According to BEEF-vdW on rev-vdW-DF2 geometries, an ordered monolayer of the phosphonic acid C12H11O3P (R-PO(OH)2 → RPO3H* + ½ H2, R = biphenyl-4-yl) on Cu(111) (clean surface) (remark: not checked against measurements; a small difference, which magnifies errors) has a reaction energy per additional molecule as coverage goes from 3.64 to 4.55 nm⁻² (negative if favourable) of -0.6 eV and a reaction energy per additional molecule as coverage goes from 4.55 to 5.21 nm⁻² (negative if favourable) of 7.2 eV.
At the optB88-vdW//r2SCAN+rVV10 level, an inhibitor layer of chlorotrimethylsilane (bound by SiMe3Cl + H* → SiC3H9* + HCl) on SiOCH, modeled as methylated amorphous SiO$_2$ with 2.8 Si-CH$_3$ and 1.4 OH per nm² (1.45 nm² cell) (remark: r2SCAN+rVV10 missed its lab check on layers' densities and losses; another form might fill its gaps; one patch of a glass that a learned potential made; the slab may have a lower form; this layer may not form) shows a coverage-dependent reaction energy per added molecule (0 to 0.7 molecules per nm²) of -0.44 eV and a coverage-dependent reaction energy per added molecule (0.7 to 1.4 molecules per nm²) of 0.81 eV.
According to optB88-vdW on rev-vdW-DF2 geometries, an ordered monolayer of the alcohol C18H38O (R-OH → RO* + H*, R = octadecyl, H* on a surface anion) on pristine α-Al$_2$O$_3$(0001) (remark: not checked against measurements; a small difference, which magnifies errors) has a reaction energy per additional molecule as coverage goes from 2.56 to 3.41 nm⁻² (negative if favourable) of -4.0 eV and a reaction energy per additional molecule as coverage goes from 3.41 to 5.11 nm⁻² (negative if favourable) of -3.4 eV.